Simulation summary

rutile TiO2 with 2 Y for Ti and 1 O vacancy in 8 formula units, lowest arrangement found, (101) film clamped to the lattice of SnO2, space group P1, the ideal rutile cell's axes, single domain at 0 K and fixed strain
functional: PBEsol
remark: the same calculation in r2SCAN+rVV10 missed its lab check; r2SCAN+rVV10 missed a lab check of how strain shifts anatase's soft mode; undoped rutile TiO2 comes out much too soft
electric-field-induced polarisation at 1 MV/cm along the softer of the two film-normal directions: 3.47 μC/cm2
out-of-plane Wst at 1 MV/cm (softer field polarity): 1.72 J/cm³